Calculated properties

crystal; space group; case; method; ionization potential [eV]; observed
CdSb₂O₆ (1 0 0); P4₂/mnm, No. 136; -; r2SCAN meta-GGA; 8.29; -
Lu2ZnGa2O7; P63mc; (10-10) surface; r2SCAN meta-GGA; 5.72; -
CuAl₂O₄H (0001); R-3m, No. 166; -; r2SCAN+U; 4.31; -
Sr₃Ga₃Ge₂SbO₁₄ (10-10); P321, No. 150; -; r2SCAN meta-GGA; 6.27; -
TlAgZnSiS₄ (1 0 0); I-4, No. 82; -; r2SCAN+rVV10; 6.05; -
CsTaN2; I-42d; (100) surface; r2SCAN+rVV10; 3.07; -
Zn₂SbN₃ (1 0 -1); C2/m, No. 12; -; r2SCAN+rVV10; 4.81; -
Sr5(PO4)3Cl; P63/m; (10-12) surface; r2SCAN meta-GGA; 5.06; -
Ba₂PdAl₂Si₃S₁₂ (1 0 0); I4/mcm, No. 140; -; r2SCAN meta-GGA; 5.57; -
chalcopyrite MgSiN₂ (1 1 0); I-42d, No. 122; -; r2SCAN meta-GGA; 5.48; -
CaMg₂F₆ (1 0 -1); C2/m, No. 12; -; r2SCAN meta-GGA; 8.66; -
CsGa2RuO6; Cmcm; (001) surface; r2SCAN+rVV10; 3.51; -
ReSeS (0 0 1); P-1, No. 2; -; r2SCAN+rVV10; 5.71; -
Ga₃Se₂S (0 0 1); Cmcm, No. 63; -; r2SCAN+rVV10; 5.87; -
SnO (0 1 0); Cmcm, No. 63; -; r2SCAN+rVV10; 5.11; SnO (P4/nmm): ionisation energy = 4.65 eV (film, p-type, measured in air, photoelectron spectroscopy in air)
MgZn₄O₅ (0 1 0); Pna2₁, No. 33; -; r2SCAN meta-GGA; 6.35; -
Cu₉Nb₈O₂₄ (1 1 0); C2/m, No. 12; -; r2SCAN meta-GGA; 4.23; -
SnGe₅ (2 -1 0); P-1, No. 2; -; r2SCAN+rVV10; 4.93; -
ZrOSe (0 0 1); P4/nmm, No. 129; -; r2SCAN+rVV10; 6.51; -
Zn₂Ti₃Ta₂O₁₃ (0 0 1); P-1, No. 2; -; r2SCAN meta-GGA; 6.60; -
LaAlWO6; P-31c; (10-12) surface; r2SCAN meta-GGA; 6.68; -
VO₂(OH); P-1, No. 2; (1 0 0) face; r2SCAN+U+rVV10; 7.61; -
MgBeF₄ (1 1 2); Cmcm, No. 63; -; r2SCAN+rVV10; 9.46; -
SrCa(SO₄)₂ (1 0 0); Pmmn, No. 59; -; r2SCAN meta-GGA; 7.56; -
Zr3O3N2; P-1; (011) surface; r2SCAN meta-GGA; 5.67; -
Tl₂CdTiTe₄ (1 1 0); I-42m, No. 121; -; r2SCAN+rVV10; 5.02; -
SrYMgTaO₆ (0 1 0); Pc, No. 7; -; r2SCAN meta-GGA; 5.73; -
BiSc(BO₃)₂ (10-14); R-3, No. 148; -; r2SCAN meta-GGA; 6.49; -
Ba₂PbO₄ (0 1 0); Cmce, No. 64; -; r2SCAN meta-GGA; 4.00; -
Sr2GaTaO6; I4/m; (121) surface; r2SCAN meta-GGA; 5.52; -
SrCa₂O₃ (1 3 1); C2/m, No. 12; -; r2SCAN meta-GGA; 4.00; -
Ag₂HgSiO₄ (0 1 0); Fmm2, No. 42; -; r2SCAN+rVV10; 6.13; -